According to HSE06 hybrid DFT, Pb3Zn2CdS3Se3 in Cm has an average Pb-site bond length (4 nearest neighbors) of 2.882 angstrom.
According to rVV10, C<sub>6</sub>H<sub>4</sub>BCl<sub>3</sub>N<sub>2</sub>Se in C2/m (at 3 GPa) has a minimum optical phonon frequency ω<sub>min</sub> at the Γ point (imaginary modes negative) of 68.34 1/cm.
According to DFT (PBEsol), Na2SrSe2 in P-3m1 has a cell volume per atom of 27.3 Å3/atom.
According to PET-OMAD-S+D3(BJ) (machine-learned potential), AuScSe<sub>2</sub> in P3m1 has a minimum optical phonon frequency ω<sub>min</sub> at the Γ point (imaginary modes negative) of 37.74 1/cm.
According to vdW-DF3-opt1, MgZnC in P4<sub>2</sub>/mmc has a calculated band-gap energy of 0.24 eV.
According to MACE-MPA-0 (machine-learned potential), CoInPd<sub>4</sub> in Pm has a bulk modulus B of 137 GPa.
At the DFT (PBEsol) level, BeAl<sub>2</sub>P<sub>2</sub> in P6<sub>3</sub>/mmc shows a cell volume per atom of 16.7 Å3/atom.
According to vdW-DF-cx, Pb4Zn2S3Se3 in C2/m (remark: doubtful: the gap is so narrow that the bands may be inverted) has an effective mass of electrons of 0.25 m_0.
At the HSE06+D3 level, bromoform (CHBr<sub>3</sub>) in P6<sub>3</sub> (at 8 GPa) shows an effective mass of electrons of 0.68 m_0.
According to r2SCAN meta-GGA, orthorhombic NiGe in Pnma (+2.4% shear strain between [100] and [001]) has a density of states within about 0.2 eV of the Fermi energy of 0.302 states/eV per atom, an elastic strain energy of 2.792 meV per atom and a shear stress component of 2.807 GPa.
According to revPBE0, BaRa<sub>2</sub>In<sub>3</sub>Si<sub>3</sub>H<sub>3</sub> in R3 has a calculated minimum direct band gap of 1.990 eV.
According to DFT-LDA, GaAl<sub>2</sub>Bi<sub>3</sub> in P3m1 has a calculated band-gap energy of 0.00 eV.
According to DFT-LDA, CoPt2Cu3 in Pmmm has a density of states within about 0.2 eV of the Fermi energy of 0.747 states/eV per atom, a spin polarization near E<sub>F</sub> of -46.28 % and a largest single-site spin moment (m<sub>max</sub>) of 1.775 μ_B.
According to HSE06 hybrid DFT, rhodochrosite (MnCO3) in R-3c, #167 has a net spin moment of 0.00 μ_B/atom.
At the DFT-LDA level, Sn<sub>3</sub>S<sub>2</sub>Te in Immm shows a calculated band-gap energy of 0.00 eV.
According to r2SCAN meta-GGA, Ba2SrY3Ag3Al3 in Imm2 has a density ρ of 5.066 g/cm3, a mean NN distance of 3.234 angstrom, a lattice constant a of 5.474 angstrom, a length of lattice vector b of 16.38 angstrom, a c lattice constant of 7.559 angstrom and an average Al-site bond length (14 nearest neighbors) of 3.546 angstrom.